Compound; Symmetry; System; measured; Theory; Remark; Result
ScYGaN3; P3m1; -; -; DFT-PBEsol; without LO-TO splitting; highest optical phonon frequency at Γ 612 cm⁻¹
WCrO4; Cmmm; -; -; DFT-r2SCAN; -; largest on-site spin moment 2.990 Bohr magnetons
ordered Hf0.5Ti0.5O2; P-4m2; under 20 GPa; Hf0.5Ti0.5O2 (orthorhombic, Pbcn): optical gap 3.42 eV (nanostructure, nanocrystalline sputtered film, allowed indirect transition, optical transmission); GW (G0W0 from PBE); -; theoretical E_gap 4.0 eV
Mo2GaC MAX phase; P63/mmc; -1.2% biaxial strain in the (11-20) plane; -; DFT-r2SCAN; -; V/N 13 Å³ per atom
Ag2GaAlTe4; I-4; -; -; PET-OMat-S (machine-learned potential); -; V/N 32 Å³ per atom
Pb8S6SeTe; R-3m; uniaxially strained by -1.5% along [0001], zero transverse strain; -; SCAN; -; "hole effective mass (harmonic mean over directions) 0.128 m₀; strain energy 1.621 meV/atom; uniaxial tensile stress (negative in compression) -1.249 GPa"
Cd2SSe; Cm; Cm order with 44% unlike pairs; -; PET-OMAD-S (machine-learned potential); -; formation energy per atom -0.6 eV per atom
WIrCoAl; P4mm; -; -; SevenNet-0 (machine-learned potential); doubtful: it relaxed to a cell whose proportions differ from the given one's by over 8%; "stiffness matrix element C11 265.3 GPa; stiffness matrix element C12 316.1 GPa; stiffness matrix element C13 284.1 GPa; stiffness matrix element C33 310.6 GPa; stiffness matrix element C44 -12.64 GPa"
SnSi5Ge6; P3m1; under biaxial strain of -3% in the (0001) plane; -; PET-OMat-S (machine-learned potential); -; V/N 22 Å³ per atom
MgZnSe2; P3m1; +0.8% biaxial strain in the (0001) plane; -; DFT (LDA); -; theoretical E_gap 1.4 eV
Ti2CuZnSi4; P-4m2; under biaxial strain of +2.4% in the (110) plane; -; DFT-PBEsol; -; V/N 14 Å³ per atom
CSi2O6; C222; -; -; DFT-PBE; -; minimum optical phonon frequency ω_min at the Γ point (imaginary modes negative) -141.1 cm⁻¹
Ag2ZnO4; I4_1/a; -; -; DFT-PBEsol; -; "mass density 7.165 g/cm3; average nearest-neighbor distance 2.004 angstrom; unit-cell edge length a 5.572 angstrom; c 10.31 angstrom; avg. NN distance at the Ag site (4 neighbors) 2.000 angstrom"
La2ScAlO6; P4/mmm; -; -; SevenNet-l3i5 (machine-learned potential); -; V/N 12 Å³ per atom
LaYAl2O6; I-42m; -; -; DFT-PBEsol; -; formation energy per atom -3.4 eV per atom
ordered Zr0.5Ti0.5O2; P-4m2; -; -; DFT-PBEsol; doubtful; hole effective mass (harmonic mean over directions) 1.548 m₀
ordered W0.75Mo0.25S2; P-6m2; under biaxial strain of +1.2% in the (0001) plane; -; PET-OMat-S+D3(BJ) (machine-learned potential); -; V/N 18 Å³ per atom
RuSe2; P6_3/mmc; -; -; PBE+D3(BJ); -; "density of states N(E) averaged over approximately EF ± 0.2 eV 0.974 states/eV per atom; VRH shear modulus G 18.24 GPa; Young's modulus E in the Hill approximation 49.19 GPa; total energy with respect to the pyrite-type structure 364.8 meV/atom; Poisson's ratio (Voigt–Reuss–Hill average) 0.349"
MoVSe4; P-6m2; -; -; DFT-r2SCAN; -; largest on-site spin moment 1.058 Bohr magnetons
Mn2CoNi; Pmmm; -; -; AM05; -; magnetic moment per atom 0.0 μB/atom
ScRh3Co3P4; Pm; -3.6% uniaxial strain along [010], other dimensions held; -; PET-OMat-S (machine-learned potential); -; "strain energy 15.30 meV/atom; uniaxial tensile stress (negative in compression) -11.10 GPa"
Al3PAs2; P3m1; -; -; MACE-MPA-0 (machine-learned potential); -; "VRH shear modulus G 37.22 GPa; Young's modulus E in the Hill approximation 97.82 GPa; stiffness matrix element C11 145.9 GPa; stiffness matrix element C12 62.93 GPa; stiffness matrix element C13 53.89 GPa; stiffness matrix element C33 155.6 GPa"
Hf2RuNiSi2; R-3m; under 6 GPa; -; DFT-PBEsol; -; density of states N(E) averaged over approximately EF ± 0.2 eV 0.275 states/eV per atom
In4Ga3AlN8; P-4; -; -; GFN1-xTB (tight binding); -; "VRH shear modulus G 38.79 GPa; Young's modulus E in the Hill approximation 101.4 GPa; stiffness matrix element C11 124.7 GPa; stiffness matrix element C12 69.93 GPa; stiffness matrix element C13 69.27 GPa; stiffness matrix element C33 121.0 GPa"